DFT results

YNi deposited on AlGaN₂ (0001̄) by DFT (r2SCAN) -> interface energy -0.55 J/m²
ZrSi₂ deposited on ZnO (101̄0) by DFT (r2SCAN) -> interface energy -1.79 J/m²